crystal & system & functional & largest Cl-C-H angle [degrees] \\
\hline
gaseous CHCl3⁺ & doublet, cation of: trichloromethane & ωB97X-D3(BJ) & 115 \\